First-principles data

[PBE] chalcopyrite CuAlTe2: V/N = 28.1 A^3/atom
[r2SCAN] Sc10Mn3Co8Ga3 (space group #166): V/N = 15.5 A^3/atom
[r2SCAN+rVV10] Sc2BPS6 (space group #147): V/N = 20.1 A^3/atom
[r2SCAN+rVV10] YAuTe2 (space group #113): V/N = 28.3 A^3/atom
[r2SCAN] CaRuAl2 (space group #63): V/N = 19.9 A^3/atom
[HSE06] Tl2HgF4 (space group #139): V/N = 20.8 A^3/atom
[PBE] RbGd2F7 (space group #166): V/N = 17.3 A^3/atom
[r2SCAN] TiRhGe (space group #189): V/N = 15.1 A^3/atom